DFT results

crystal & case & method & remark & result \\
\hline
Cl-covered Si(110) & neutral Al atom on Si's site, 1.25 nm² cell & HSE06-D3(BJ)//r²SCAN+rVV10 & r2SCAN+rVV10 missed its lab check; includes the strain of a crowded layer; its electronic state is in doubt & segregation energy from the sixth atomic layer to the top atomic layer (negative if favourable) -0.54 eV; segregation energy from the sixth atomic layer to the second atomic layer (negative if favourable) 0.09 eV; segregation energy from the sixth atomic layer to the third atomic layer (negative if favourable) 0.00 eV; segregation energy from the sixth atomic layer to the fourth atomic layer (negative if favourable) -0.01 eV \\
clean GaN(10-10), strained by +3.0% in its plane & neutral In atom on Ga's site, 1.40 nm² cell & RPBE//r²SCAN+rVV10 & r2SCAN+rVV10 missed its lab check & segregation energy from the sixth atomic layer to the top atomic layer (negative if favourable) -0.20 eV; segregation energy from the sixth atomic layer to the second atomic layer (negative if favourable) -0.02 eV; segregation energy from the sixth atomic layer to the third atomic layer (negative if favourable) -0.13 eV; segregation energy from the sixth atomic layer to the fourth atomic layer (negative if favourable) -0.01 eV \\
H-covered Ge(110) & neutral Si atom on Ge's site, 1.36 nm² cell & HSE06-D3(BJ)//r²SCAN+rVV10 & r2SCAN+rVV10 missed its lab check & segregation energy from the sixth atomic layer to the top atomic layer (negative if favourable) -0.15 eV; segregation energy from the sixth atomic layer to the second atomic layer (negative if favourable) -0.02 eV; segregation energy from the sixth atomic layer to the third atomic layer (negative if favourable) 0.00 eV; segregation energy from the sixth atomic layer to the fourth atomic layer (negative if favourable) 0.00 eV \\
clean GaN(10-10) & neutral Ge atom on Ga's site, 1.32 nm² cell & HSE06-D3(BJ)//r²SCAN+rVV10 & r2SCAN+rVV10 missed its lab check; the reference has a trapped carrier, so it depends on that one's depth & segregation energy from the sixth atomic layer to the top atomic layer (negative if favourable) -1.11 eV; segregation energy from the sixth atomic layer to the second atomic layer (negative if favourable) -1.03 eV; segregation energy from the sixth atomic layer to the third atomic layer (negative if favourable) -0.25 eV; segregation energy from the sixth atomic layer to the fourth atomic layer (negative if favourable) -0.34 eV \\
(110) face of germanium capped with chlorine atoms & neutral C atom on Ge's site, surface cell area 1.36 nm² & HSE06-D3(BJ)//r²SCAN+rVV10 & r2SCAN+rVV10 missed its lab check; includes the strain of a crowded layer & segregation energy from the sixth atomic layer to the top atomic layer (negative if favourable) -0.75 eV; segregation energy from the sixth atomic layer to the second atomic layer (negative if favourable) -0.74 eV; segregation energy from the sixth atomic layer to the third atomic layer (negative if favourable) -0.25 eV; segregation energy from the sixth atomic layer to the fourth atomic layer (negative if favourable) -0.10 eV \\
(110) face of germanium capped with hydrogen atoms & neutral P atom on Ge's site, surface cell area 1.36 nm² & RPBE//r²SCAN+rVV10 & r2SCAN+rVV10 missed its lab check & segregation energy from the sixth atomic layer to the top atomic layer (negative if favourable) 0.09 eV; segregation energy from the sixth atomic layer to the second atomic layer (negative if favourable) 0.13 eV; segregation energy from the sixth atomic layer to the third atomic layer (negative if favourable) 0.04 eV; segregation energy from the sixth atomic layer to the fourth atomic layer (negative if favourable) 0.00 eV; segregation energy from the sixth atomic layer to the top atomic layer, with that site's H gone to the gas as ½ H2 (negative if favourable) -1.13 eV \\
bare InP (001) slab with a mixed-dimer 2×4 reconstruction & neutral Al atom on In's site, surface cell area 2.77 nm² & HSE06-D3(BJ)//r²SCAN+rVV10 & r2SCAN+rVV10 missed its lab check & segregation energy from the sixth atomic layer to the top atomic layer (negative if favourable) 0.97 eV; segregation energy from the sixth atomic layer to the second atomic layer (a fourfold site next to one cation) (negative if favourable) 0.31 eV; segregation energy from the sixth atomic layer to the second atomic layer (a fourfold site next to two cations) (negative if favourable) 0.68 eV; segregation energy from the sixth atomic layer to the second atomic layer (a threefold site next to one cation) (negative if favourable) 0.71 eV; segregation energy from the sixth atomic layer to the fourth atomic layer (negative if favourable) -0.07 eV \\
GaAs(110) clean surface & neutral C atom on As's site, surface cell area 1.35 nm² & RPBE//r²SCAN+rVV10 & r2SCAN+rVV10 missed its lab check & segregation energy from the sixth atomic layer to the top atomic layer (negative if favourable) 0.45 eV; segregation energy from the sixth atomic layer to the second atomic layer (negative if favourable) -0.08 eV; segregation energy from the sixth atomic layer to the third atomic layer (negative if favourable) 0.15 eV; segregation energy from the sixth atomic layer to the fourth atomic layer (negative if favourable) -0.02 eV \\
GaN(10-10) clean surface & neutral Al atom on Ga's site, surface cell area 1.32 nm² & rev-vdW-DF2//r²SCAN+rVV10 & r2SCAN+rVV10 missed its lab check & segregation energy from the sixth atomic layer to the top atomic layer (negative if favourable) 0.38 eV; segregation energy from the sixth atomic layer to the second atomic layer (negative if favourable) -0.08 eV; segregation energy from the sixth atomic layer to the third atomic layer (negative if favourable) 0.05 eV; segregation energy from the sixth atomic layer to the fourth atomic layer (negative if favourable) 0.01 eV \\
(110) face of silicon capped with hydrogen atoms & neutral N atom on Si's site, surface cell area 1.25 nm² & HSE06-D3(BJ)//r²SCAN+rVV10 & r2SCAN+rVV10 missed its lab check; includes a rearrangement of the surface; its electronic state is in doubt & segregation energy from the sixth atomic layer to the top atomic layer (negative if favourable) -1.27 eV \\
GaN(10-10) clean surface & neutral Mg atom on Ga's site, surface cell area 1.32 nm² & rev-vdW-DF2//r²SCAN+rVV10 & r2SCAN+rVV10 missed its lab check; a carrier lies partly on the slab's underside; may include the trapping of the dopant's carrier & segregation energy from the sixth atomic layer to the top atomic layer (negative if favourable) -0.86 eV; segregation energy from the sixth atomic layer to the second atomic layer (negative if favourable) 0.19 eV; segregation energy from the sixth atomic layer to the third atomic layer (negative if favourable) -0.31 eV; segregation energy from the sixth atomic layer to the fourth atomic layer (negative if favourable) 0.02 eV \\